- non-crystalline InGaZnO$_4$, Zn atom (bonded to 4 O at 1.96 to 2.07 Å), quenched structure 6, no defects: HSE06 on r2SCAN geometries (remark: such values missed their lab check; a learned potential made the glass) ⁶⁷Zn quadrupole coupling constant (C_Q) -15.5 MHz